DFT results

| Compound | Symmetry | Case | expt. | Method | Remark | m$_e$* [m_e] |
|---|---|---|---|---|---|---|
| BaPbTi$_2$O$_6$ | Pmm2 | biaxially strained by +1.6% in the (010) plane | - | PBE | doubtful: it relaxed to a cell whose proportions differ from the given one's by over 8% | 0.89 |
| ordered Sc$_{0.6}$In$_{0.2}$Al$_{0.2}$N | R3m | - | - | PBEsol | - | 0.43 |
| Mg$_4$CBr$_4$ | I4/mmm | at p = 6 GPa | - | PBE | - | 0.15 |
| ZrPCl | P3m1 | - | - | LDA | doubtful | 1.07 |
| CdPbSSe | R3m | - | - | PBE | - | 0.21 |
| BaPO3 | P21/c | +3% uniaxial strain along [100] | - | AM05 | doubtful | 5.37 |
| Na$_2$BiSbO$_6$ | R3 | biaxially strained by +0.5% in the (0001) plane | - | PBE | - | 0.42 |
| LaYAlScO$_6$ | R3 | - | - | PW91 | - | 0.65 |
| Ba$_2$CaTi$_3$O$_9$ | P4/mmm | - | - | LDA | - | 0.56 |
| MgZnPI | P3m1 | at p = 4 GPa | - | PBE | - | 0.20 |
| GeSi2 | I-4m2 | - | - | PBEsol | doubtful | 0.26 |
| 3R-MoSSe | R3m | +1% axial strain in the [11$\bar{2}$0] direction | - | PBE+D3(BJ) | doubtful | 0.61 |
| Ti$_2$GeO$_6$ | C222 | - | - | PBE | doubtful | 1.58 |
| 8H-silicon carbide | - | - | SiC (phase not stated): electron mass = 0.6 m_e (mean value) | LDA | - | 0.38 |
| thortveitite (scandium disilicate) | - | biaxially strained by +3% in the (001) plane | - | GLLB-SC | doubtful | 2.37 |
| WMoS2Se2 | Pm | - | - | r²SCAN | doubtful | 0.55 |